Simulation summary

Sc<sub>3</sub>C<sub>4</sub> (space group P4/mnc, no. 128); revTPSS; magnetization M 0.00 μ_B/atom
Ga<sub>5</sub>Y<sub>9</sub>S<sub>21</sub>(10-10) (space group P6<sub>3</sub>, no. 173); DFT (r2SCAN); γ<sub>surf</sub> 0.60 J/m²